DFT results

- pristine (110) surface of rutile TiO2, ordered monolayer of the amine C18H39N (R-NH2 → RNH2*, R = octadecyl), 2.61 molecules per nm², 1 per cell: rev-vdW-DF2 (remark: this kind of calculation missed its lab check; sensitive to the slab's thickness; such changes were mostly too negative) work function shift relative to the uncoated surface, from the vacuum potential step in the absence of band bending -1.84 eV
- wurtzite AlN (P63mc), Ti on Al's site, charge -1, spin 1, about C3v symmetry, nucleus: Al with 4 N at 1.83 to 1.90 Å, 3.15 Å from the atom with the most spin, mean of 6 alike: HSE06 hybrid DFT (remark: the isotropic part lacks core polarization) smallest-magnitude principal component of A(²⁷Al) 7.28 MHz, ²⁷Al principal hyperfine constant Aii (middle in magnitude) 7.96 MHz, principal ²⁷Al hyperfine coupling of largest magnitude 9.60 MHz
- P-4m2 GaAlAs2 with 6.8×10²⁰ Se atoms/cm³ occupying 3.12% of the As positions, ordered alloy, periodic array of neutral dopants, at the undoped r2SCAN lattice, no spin-orbit coupling: r2SCAN meta-GGA (remark: not checked against measurements) number of free electrons donated by each dopant atom 1
- reaction HI* → H* + I* on Mo(110) precovered with 1.7 PhEt per nm², 1.75 nm² cell, PhEt: ethylbenzene: rev-vdW-DF2 (remark: not checked against measurements; the search may have missed a lower arrangement of the layer) reaction energy relative to isolated adsorbed species, without coadsorbate interactions -2.53 eV
- NH2 adsorbed on Ru(0001) precovered with 13.8 O per nm², 1.02 nm² cell: rev-vdW-DF2 (remark: the layer rearranges into a higher form than its reference, and a lower one may exist) shortest N–Ru bond length between adsorbate and surface 2.05 Å, N–H bond length in the adsorbate 1.03 Å
- Si–Ge oxidation by HOCl(aq) in SiGe modeled as the SiH2(GeH3)-GeH3 cluster, 3 further explicit waters, etchant at 1 mol/L, an alternative to the lowest path found, multistep oxidation: PBE0-D3(BJ)/SMD//B3LYP-D4 (remark: this method missed its lab check; only the oxidant's O transfer was searched, and its Cl transfer may be much faster; ωB97M-V's barriers for Ge and SiGe are far above those from measured etch rates) activation free energy at 25 °C (largest rise from the reactants or any earlier minimum) 95.9 kJ mol⁻¹
- TiN(111) covered by 2/3 ML O + 1/3 ML OH, both on the N sites that continue the bulk lattice, O atom (in a molecule with no bond to the surface; bonded to H and C; accepting an H bond from O, donating an H bond to O) of intact adsorbed MeOH, coverage 1.08 per nm²: PBEsol ΔSCF on r²SCAN+rVV10 geometries (remark: not checked against measurements; an idealized termination; the hole is probably overscreened in this small cell) core-level O 1s binding-energy shift (relative to O bonded to H and C in gaseous MeOH, after adding the adsorbate-free surface's work function) -2.09 eV
- Co-for-Si substitution at the (101) twin boundary of MnP-structure NiSi, 0.99 solute atoms per nm²: LDA + Landauer transport (remark: the same calculation in r2SCAN missed its lab check on pure metals' clean boundaries; a lower structure may exist; what a magnetic solute adds depends strongly on the functional; may not be converged) segregation-induced change in GB specific resistance 0.68 fΩ m², AR 2.26 fΩ m², mean electron reflection probability 58.9 %, Landauer conductance per unit area 0.2609 ×10¹⁵ S/m²
- fluorinated wurtzite ZnO(10-10) with 11.9 F per nm², surface O atom (bonded to Zn, and to Mo of the adsorbate; 0.9 Å above the adsorbate-free surface's top heavy atom) beside intact adsorbed MoF6, coverage 0.75 per nm²: r²SCAN ΔSCF on r²SCAN+rVV10 geometries (remark: its lab check passed, but had no case like this; the surface is metastable, as it has a lower form; partly dissociated, with a bond stretched by over 18%; at best metastable, as a reacted form is lower; a bond of the surface opens; less sure, as electrons probably drifted into a level that the hole pulls down) binding energy Eb of the oxygen 1s level with respect to the vacuum level of the surface without adsorbates (calibrated to one measured line) 538.52 eV, O 1s core-level shift with respect to the substrate line 1.35 eV, final-state relaxation term in BE(O 1s) − BE(substrate O 1s) 0.16 eV
- TiSi2 (Cmcm), Re on Ti's site: PBEsol on r²SCAN geometries (remark: not checked against measurements) solution energy of Re relative to bulk Re and bulk Ti 2.38 eV
- a-HfO2 functionalized with OH at 6.7 groups/nm², F atom (bonded to Ta; one of 3 alike) of intact adsorbed TaF5, coverage 0.84 per nm²: r²SCAN on r²SCAN+rVV10 geometries (remark: one small patch, and a learned potential made the glass) atoms-in-molecules (AIM) charge on F in the ground state -0.62 e, Bader charge of F with the core hole (hole charge included) 0.06 e, ΔN_Bader of the adsorbate (core-hole state minus ground state, overestimates charge transfer) 0.26, initial-state F 1s CLS range over like atoms (max − min) 0.32 eV
- O-site F in amorphous Ga-Zn mixed oxide ([Ga]:[Zn] = 5:1), at an O site originally bonded to Ga at 1.84 Å, Ga at 1.86 Å, Zn at 2.03 Å: r2SCAN meta-GGA (remark: a learned potential made the glass; not checked against measurements; one site in one model; one of its charges may have a lower form; the ion has left its site, so it's more like an interstitial near a neutral vacancy; it settled at another place or with other bonds) (+1/-1) thermodynamic transition level below the conduction band edge -0.20 eV
- reaction HfCpCl3* + H* → HfCpCl2* + HCl* on Hf/N-terminated HfN(100): rev-vdW-DF2 (remark: this method missed its lab check; freeing the products takes more than this barrier; only an estimate, as no saddle converged; a reactant or product has no intact minimum) Ea relative to separately adsorbed reactants 2.65 eV
- the reactant complex of the gas-phase insertion W(CH3)6 + SiH2 → W(SiH2CH3)(CH3)5, singlet: PW6B95-D3(BJ)//ωB97X-D3(BJ) (remark: not checked against measurements) H(298 K) − ΣH(free reactants, 298 K) -41.1 kJ mol⁻¹
- CO* → C* + O* over Si-terminated TaSi2(10-12) bearing 15.7 Si adatoms/nm², 1.53 nm² cell: harmonic transition-state theory on optB88-vdW//rev-vdW-DF2 (remark: the same calculation in rev-vdW-DF2 missed its lab check on clean surfaces' barriers; an adsorbed state may be short-lived; the layer has a lower arrangement that the search missed; the saddle has no imaginary mode on a rigid slab; the surface itself rearranges; the layer is metastable) log10(k1/s⁻¹), forward step, T = 200 °C 6.0, log10(k1/s⁻¹), forward step, T = 300 °C 7.0, log10(k1/s⁻¹), forward step, T = 400 °C 7.8
- NH2/NH-terminated β-Si3N4(0001) (6.0 NH2/nm², 6.0 NH/nm²), etch step (*N)2ZrF2 + HF(g) → (*N)ZrF3 + *NH (HF breaking the Zr-N back bond; once the site has reacted with 1 HF; Zr in place of the reacting Si atom; the site also has a dative bond to *NH; the site also has a dative bond to *NH2), 1.50 nm² cell: r²SCAN+rVV10 (remark: this method missed its lab check on barriers; a higher saddle may lie on the way; the saddle covers only a later part of the step; the saddle may be that of another motion) activation energy relative to the start of the reaction path 0.44 eV, transition-state energy relative to the separated reactants -0.62 eV, overall Ea (max. rise from any state to a later state) 0.44 eV